Task: estimate the CHGNet 0.3.0+D3(BJ) (machine-learned potential) result for AgGaP2Se6 in P-31c (-1% biaxial strain in the (0001) plane).
Answer: total energy per atom referenced to zero strain 0.510 meV/atom and average in-plane stress (σ<sub>xx</sub> + σ<sub>yy</sub>)/2 (tensile > 0) -0.389 GPa

Task: estimate the SevenNet-l3i5 (machine-learned potential) result for tetragonal scheelite bismuth vanadium tetraoxide in I4<sub>1</sub>/a (biaxially strained by -0.8% in the (001) plane).
Answer: total energy per atom referenced to zero strain 1.019 meV/atom and average in-plane stress (σ<sub>xx</sub> + σ<sub>yy</sub>)/2 (tensile > 0) -1.566 GPa

Task: estimate the PET-MAD-S 1.6 (machine-learned potential) result for TcCaF<sub>6</sub> in R-3 (under biaxial strain of -3% in the (0001) plane, other dimensions fixed).
Answer: total energy per atom referenced to zero strain 2.855 meV/atom and average in-plane stress (σ<sub>xx</sub> + σ<sub>yy</sub>)/2 (tensile > 0) -0.202 GPa

Task: estimate the PET-OMat-S (machine-learned potential) result for Ag<sub>3</sub>Pt<sub>3</sub>La<sub>2</sub> in Amm2 (biaxially strained by +3.6% in the (001) plane).
Answer: total energy per atom referenced to zero strain 17.41 meV/atom and average in-plane stress (σ<sub>xx</sub> + σ<sub>yy</sub>)/2 (tensile > 0) 2.786 GPa

Q: What does BEEF-vdW give for ordered Hg<sub>0.2</sub>Zn<sub>0.8</sub>S<sub>0.4</sub>Te<sub>0.6</sub> in R3m (under biaxial strain of +1% in the (0001) plane, other dimensions fixed)?
A: The total energy per atom referenced to zero strain is 1.350 meV/atom and the average in-plane stress (σ<sub>xx</sub> + σ<sub>yy</sub>)/2 (tensile > 0) is 0.913 GPa.

Q: What does PET-MAD-S 1.6 (machine-learned potential) give for SnCd4Se4Te in R3m (+2.4% biaxial strain in the (0001) plane, other dimensions held)?
A: The total energy per atom referenced to zero strain is 11.05 meV/atom and the average in-plane stress (σ<sub>xx</sub> + σ<sub>yy</sub>)/2 (tensile > 0) is 2.840 GPa.

Q: What does r²SCAN give for Cr<sub>2</sub>BaO<sub>5</sub> in Pmmn (+3% [001] uniaxial strain)?
A: The total energy per atom referenced to zero strain is 1.664 meV/atom and the applied uniaxial stress (σ > 0 for tension) is 1.321 GPa.

Task: estimate the r²SCAN result for Al<sub>2</sub>La<sub>6</sub>NO in Fm-3m (biaxially strained by -1% in the (110) plane).
Answer: total energy per atom referenced to zero strain 2.370 meV/atom and average in-plane stress (σ<sub>xx</sub> + σ<sub>yy</sub>)/2 (tensile > 0) -1.437 GPa